Computed values

Q: What does DFT-PBEsol give for a neutral calcium-on-bismuth antisite defect in Bi₄Ca₂Ga [I4/mmm, #139] (28-atom supercell, elemental reference states) (remark: doubtful)?
A: The E_f is -0.16 eV.

Q: What does MACE-MPA-0 (machine-learned potential) give for a neutral antimony-on-indium antisite defect (next to 3 P and 1 Sb) in Ga₄In₂P₃Sb₃ [P3m1, #156] (48-atom supercell, elemental reference states)?
A: The E_f is 1.16 eV.